* pristine Ru(0001), 1,3-diisopropylimidazol-2-ylidene adsorbed, lateral cell area: 1.01 nm²: r2SCAN+rVV10 (remark: crowded by its periodic images) shortest N–Ru distance between the molecule and the surface (N in the molecule, Ru in the surface) 2.07 Å, shortest C–Ru distance between the molecule and the surface (C in the molecule, Ru in the surface) 2.13 Å, maximum relative elongation of the molecule's C–N bonds on adsorption 8 %, sum of the Bader net atomic charges over the adsorbed molecule -0.58 e